Within PBEsol, Ga₃Ni₃Zr₂Hf (Amm2) is found to have an average DOS within approximately ±0.4 eV of the Fermi level of 0.470 states/eV per atom and an energy of mixing ΔE_mix (reference states: HfNiGa and ZrNiGa, both in space group P6̄2m) of 0.252 meV per atom.

Within HSE06, the neutral Va_Al defect in Al₂Mo₅Ti (R3̄m) (32-atom simulation cell) is found to have an average DOS within approximately ±0.4 eV of the Fermi level of 0.551 states/eV per atom.

Within LDA, CaY3Ag4 (P4/mmm) is found to have an average DOS within approximately ±0.4 eV of the Fermi level of 0.739 states/eV per atom.

Within HSE06, ordered Hf₀.₅Zr₀.₅WAg (Imma) is found to have an average DOS within approximately ±0.4 eV of the Fermi level of 0.383 states/eV per atom.

The Cd_Ga defect in Ga₂Sr₃As₄ (C2/m) (site fraction 1/6) was studied in PBEsol, where its average DOS within approximately ±0.4 eV of the Fermi level equals 0.212 states/eV per atom.

ZrHfCN (P3m1) was studied in LAK, where its average DOS within approximately ±0.4 eV of the Fermi level equals 0.234 states/eV per atom.

The Ni_Ir defect in L10 IrNb (site fraction 1/16) was studied in r2SCAN+rVV10, where its average DOS within approximately ±0.4 eV of the Fermi level equals 0.788 states/eV per atom.

Al₂Pd₃Y (P6₃/mmc) was studied in r2SCAN+SOC, where its average DOS within approximately ±0.4 eV of the Fermi level equals 0.414 states/eV per atom.

The In_Ge defect (next to 6 Cu and 3 Sc) in CuScGe (P6̄2m) (dopant: In, 11.1%) was studied in vdW-DF3-opt2, where its average DOS within approximately ±0.4 eV of the Fermi level equals 0.296 states/eV per atom.

H substituting for O in NiO (Fm-3m) (1 in 16) was studied in PBEsol (remark: not the ground state; doubtful: the moment doesn't fit the electron count, so bands are partly filled on this k-mesh), where its average DOS within approximately ±0.4 eV of the Fermi level equals 0.720 states/eV per atom, its spin polarisation near the Fermi level equals 5.90 %, its net μ_spin per cell equals 4.316 μB and its highest spin magnetic moment among all atomic sites equals 1.346 μB.

The K_Sr defect in BiSrAs (C2/c) (site fraction 1/10) was studied in HSE06 (remark: doubtful), where its average DOS within approximately ±0.4 eV of the Fermi level equals 0.265 states/eV per atom.

Within r2SCAN, the Br_Cl defect in NbCs₂ClI₅ (I4mm) (site fraction 1/4) is found to have an average DOS within approximately ±0.4 eV of the Fermi level of 0.785 states/eV per atom.

Al₂GaN₂P (P3m1) was studied in PBEsol, where its average DOS within approximately ±0.4 eV of the Fermi level equals 0.105 states/eV per atom.

Within LDA, Ru₃Cu₂O₈ (C2/m) is found to have an average DOS within approximately ±0.4 eV of the Fermi level of 0.671 states/eV per atom, a spin polarisation near the Fermi level of -10.82 % and a highest spin magnetic moment among all atomic sites of 0.723 μB.

Pt₄Nb₄S₁₅Br (P3m1) was studied in rVV10, where its average DOS within approximately ±0.4 eV of the Fermi level equals 0.349 states/eV per atom.

AuCo₄Ti (F4̄3m) was studied in optB86b-vdW (remark: doubtful), where its average DOS within approximately ±0.4 eV of the Fermi level equals 1.305 states/eV per atom, its spin polarisation near the Fermi level equals -61.54 % and its highest spin magnetic moment among all atomic sites equals 1.350 μB.